Computed values

Indium on the hafnium site complexed with fluorine on the oxygen site (In_Hf–F_O) in baddeleyite-type HfO2 (oxygen site having 3 hafnium neighbours, mean distance 2.08 Å, excess of spin-up over spin-down worth 1 μB at charge -1 and 0 μB at charge -2) was studied in DD-r2SCAN (remark: one charge is never the lowest (negative U); it has rearranged away from the named sites), where its transition level above valence band (-1/-2) equals 5.14 eV and its transition level below conduction band (-1/-2) equals 1.44 eV.